DFT results

| Formula | System | Theory | Remark | Result |
|---|---|---|---|---|
| amorphous In-Ga-Zn-O (In:Ga:Zn = 2:1:1) | In atom (bonded to 6 O; to 5 O without the defect; 3.80 Å from the defect) at interstitial H (charge -1; as H on metal; nearest metals In at 1.7 Å, In at 2.1 Å, Zn at 2.5 Å, In at 3.2 Å and In at 3.4 Å) | LAK on r2SCAN geometries | such values missed their lab check, which had only other elements; a learned potential made the glass; usually not the lowest form at this charge; includes a lasting rearrangement of the glass; the sign means little, as η is near 1 | ¹¹⁵In quadrupole coupling C_Q (eQV_zz/h) 189 MHz |
| one Ni atom on free-standing monolayer 1H-MoTe2 with O in place of one Te of the upper face | where it lands from below | r2SCAN+rVV10 | - | Bader charge on the Ni atom -0.26 e; m$_{Hirshfeld}$(Ni) 0.00 μ_B; net magnetic moment (spin) 0 μ_B; minimum Ni–Mo distance 2.33 angstrom; minimum Ni–Te distance 2.42 angstrom |
| adsorbed Ru(c-CCHCHCHCH)(C$_2$H$_5$)(CO)$_2$ on Ru(10-15) | - | rev-vdW-DF2 | - | maximum C-O bond length within the adsorbate 1.25 angstrom |
| gaseous ScCp | name: (cyclopentadienyl)scandium | PBE0-D3(BJ)//ωB97X-D3(BJ) | the singlet is spin-contaminated, so the true gap is probably about twice this | S–T gap E$_{singlet}$ − E$_{triplet}$ (without ZPVE) 0.22 eV |
| amorphous In-Ga-Zn oxide (In:Ga:Zn = 5:1:6) | In atom (neighbours O at 2.06, 2.12, 2.15, 2.17, 2.17 and 2.27 Å; nearest metal In at 3.11 Å; 3.91 Å from the defect) at an O vacancy (charge +1; the missing O was bonded to 1 In and 3 Zn; nearest metals Zn at 1.8 Å, In at 2.0 Å, Zn at 2.5 Å, Zn at 2.8 Å and Zn at 3.7 Å) | r²SCAN | not checked against measurements; a learned potential made the glass; it may ionize in a larger cell; this method's Ga and In couplings were 30 to 70% too small in two measured radicals; the isotropic part lacks core polarization; this form is never the stable one in HSE06 | ¹¹⁵In hyperfine tensor average (A$_{xx}$ + A$_{yy}$ + A$_{zz}$)/3 41.9 MHz; A$_{min}$(¹¹⁵In) (hyperfine principal value of smallest magnitude) 39.9 MHz; principal hyperfine parameter A$_{ii}$ of ¹¹⁵In (second largest in magnitude) 40.5 MHz; ¹¹⁵In A-tensor principal value (largest by absolute value) 45.3 MHz |
| amorphous In-Ga-Zn oxide (In:Ga:Zn = 4:2:3) | Zn atom (bonded to 4 O; 3.05 Å from the defect) at interstitial H (charge -1; as H on metal; nearest metals In at 1.8 Å, Zn at 2.3 Å, In at 2.8 Å, Zn at 3.0 Å and Zn at 3.1 Å) | LAK on r2SCAN geometries | such values missed their lab check; a learned potential made the glass; usually not the lowest form at this charge | C_Q (e²qQ/h) of ⁶⁷Zn 30.2 MHz |
| gaseous PF2Br | name: bromodifluorophosphine | ωB97X-D3(BJ) | - | Hirshfeld atomic charge of P 0.34 e; Hirshfeld partial charge on each fluorine atom -0.13 e; Hirshfeld atomic charge of Br -0.09 e |
| amorphous oxide of Ga and Zn in the atomic ratio 1:5 | Zn atom (bonded to 4 O at 1.91 to 2.02 Å) (the highest in coupling of 3 such), sample 1, generated by quenching, no defect introduced | r²SCAN | such values missed their lab check; a learned potential made the glass | C_Q (e²qQ/h) of ⁶⁷Zn 23.9 MHz; η$_Q$ 0.13 |
| wurtzite-structure GaN containing 8.33 at.% magnesium and 8.33 at.% titanium relative to total cations | unstressed, disorder represented by a single Ga$_{40}$Mg$_4$Ti$_4$N$_{48}$ quasirandom cell | LDA | the same calculation in r2SCAN+rVV10 missed its lab check | electronic dielectric constant in the basal plane 5.96; high-frequency dielectric constant parallel to the c axis 6.25 |
| gas-phase reaction W((CH3)3CN)2(N(CH3)2)2 → WH((CH3)3CN)2(N(CH3)2) + CH3NCH2 | - | r2SCAN-D4//PBE0-D3(BJ) | the same calculation in ωB97M-V missed its lab check on main-group barriers | enthalpy of activation at 298 K for a single step 200.7 kJ/mol |
| gaseous SiFBr3 | name: tribromofluorosilane | ωB97M-V without VV10//ωB97X-D3(BJ) | - | electric dipole moment 0.69 D; isotropic static electronic polarizability 12.8 Å³ |
| m-HfO$_2$ | complex formed by a substitutional N impurity at the O site and the H interstitial (N$_{O}$–H$_{i}$), charge +2, at a 3-fold site of O, C1 symmetry, local vibrational mode: the highest of 3, mainly a stretch of N-H | r²SCAN | - | KE(defect H)/KE(mode) 0.93; KE(defect N)/KE(mode) 0.07 |
| gaseous [Zr(vinyl)4]2 | - | PBE0-D3(BJ) | - | molecular dipole moment 1.51 D; highest occupied molecular orbital (HOMO) energy -6.50 eV; computed ΔE$_{HOMO}$-LUMO 4.48 eV; ZPE 864.2 kJ/mol; standard entropy S° at 298 K 763 J/(mol K); harmonic frequency of the strongest IR band 382 cm⁻¹ |
| bare Ir(111) slab | Al atom (in CH3Al; bonded to C, and to 3 Ir of the surface) of reacted AlHMe2 (split into CH3Al (on Ir), H (on Ir) and CH3 (on Ir)), θ = 0.98 nm⁻² | r2SCAN ΔSCF on r2SCAN+rVV10 geometries | not checked against measurements; other products may be lower | core-level Al 2p3/2 binding-energy shift (relative to Al bonded to H and 2 C in gaseous AlHMe2, after adding the adsorbate-free surface's work function) -1.90 eV; initial-state part of the Al 2p3/2 shift (relative to Al bonded to H and 2 C in gaseous AlHMe2, after adding the adsorbate-free surface's work function) 1.47 eV; final-state (screening) part of the Al 2p3/2 shift (relative to Al bonded to H and 2 C in gaseous AlHMe2, after adding the adsorbate-free surface's work function) -3.37 eV |
| N_O point defect in a-HfO$_2$ sandwiched by Pt(111) contacts | distance to the outermost electrode plane 0.9 Å, interface 1, neighbours: 2 Hf, 1 Pt, sheet density 9.9×10¹³ cm⁻² | r²SCAN | one site in one model; the defect moves or rebonds away from this site; includes a wider rearrangement of the stack; not checked against measurements | E^f at E$_F$ of the metal electrode, vs. N$_2$ and O$_2$ molecules 3.09 eV |
| reactant complex of the gas-phase ligand exchange Pt(CH3)2(cod) + AlCl3 → Pt(CH3)(cod)Cl + Al(CH3)Cl2 | singlet; cod: 1,5-cyclooctadiene | ωB97X-D3(BJ) | - | entropy relative to the separated reactants at 298 K and 1 bar -177.3 J/(mol K); r(Pt–Al) for the extra bond linking the two reactants 2.53 angstrom; Pt–Al Mayer BO (additional inter-reactant bond) 0.51; Hirshfeld charge of the first reactant fragment 0.41 e |
| gaseous MoO(Me-amd) | name: (N,N'-dimethylacetamidinato)oxomolybdenum | binary-encounter-Bethe (BEB) theory on Hartree-Fock orbitals with an ωB97M-V threshold | not checked against measurements; Hartree-Fock's electronic state may differ from DFT's | total EI cross section (8 eV) 0.225 Å²; total EI cross section (10 eV) 0.622 Å²; total EI cross section (12 eV) 1.29 Å²; total EI cross section (15 eV) 2.84 Å²; total EI cross section (20 eV) 6.57 Å²; total EI cross section (30 eV) 12.5 Å² |
| heavily aluminum-doped silicon (Fd-3m, 3.12% of sites substituted, 1.5×10²¹ cm⁻³) | neutral dopants arranged periodically, fixed undoped r2SCAN cell, without spin-orbit interaction | r²SCAN | not checked against measurements | ratio of doped to pristine band group velocity at the Fermi level, with supercell folding corrected for 0.98; unfolded spectral weight at the Fermi wave vector k$_F$ 78 %; Al character of the band at the Fermi surface 6.6 %; projected weight of the undoped band on the atom to be replaced, at the Fermi surface 3.1 % |
| *Al(CH$_3$)$_2$I → *Al(CH$_3$)$_2$ + *I over Cu(111) | - | RPBE//rev-vdW-DF2 | this method puts whole depositions too far uphill | energy change of the surface reaction, each species adsorbed on its own 0.04 eV |
| amorphous In-Ga-Zn-O (In:Ga:Zn = 3:1:2) | O atom (bonded to 2 In and 2 Zn; 3.73 Å from the defect) at interstitial H (charge -1; as H on metal; nearest metals In at 1.8 Å, In at 2.1 Å, Zn at 2.6 Å, Ga at 3.1 Å and In at 3.2 Å) | HSE06 on r2SCAN geometries | such values missed their lab check; a learned potential made the glass; usually not the lowest form at this charge | ¹⁷O C_Q 2.63 MHz |
| the reaction MoNF* + H* → MoN* + HF* on Mo/N-terminated β-Mo2N(001) | - | RPBE//rev-vdW-DF2 | this method puts whole depositions too far uphill | energy change of the surface reaction, each species adsorbed on its own 2.19 eV |
| amorphous SiO$_2$ surface with an OH density of 4.1 nm⁻² | reaction O-[C8H11O2Si]* + HfCp(NMe2)3 → O-Hf(C5H5)(NMe2)2* + [C8H11O2Si]NMe2 (HfCp(NMe2)3 = (cyclopentadienyl)tris(dimethylamido)hafnium) at a full inhibitor layer of trimethoxy(phenyl)silane (bound by SiPh(OMe)3 + H* → SiC8H11O2* + CH4O; 2.1 per nm²), less one molecule per cell,, surface cell area 1.45 nm², p = 10 Pa | transition-state theory on ωB97M-V//r2SCAN+rVV10 | not checked against measurements; an unconfirmed saddle; one patch of a glass that a learned potential made; the reference layer relaxed to a lower form; the slab has a lower form; with estimated vibrations | base-10 logarithm of the per-site net rate in s⁻¹ at 150 °C, assuming no competing reactions -9.2; base-10 logarithm of the per-site net rate in s⁻¹ at 250 °C, assuming no competing reactions -8.0; base-10 logarithm of the per-site net rate in s⁻¹ at 350 °C, assuming no competing reactions -7.3 |
| V_O in amorphous In-Zn-O (In:Zn = 2:1 at. ratio) | 168-atom model no. 4 | HISS | a learned potential made the glass; not checked against measurements | percolation barrier for migration, referenced to the deepest site, charge +2 1.50 eV |
| gas-phase dissociative electron attachment e⁻ + W(iPr)F5 → W(iPr)F4 + F⁻ | - | r2SCAN-D4//ωB97X-D3(BJ) | not checked against measurements | thermodynamic threshold energy at 0 K 1.36 eV |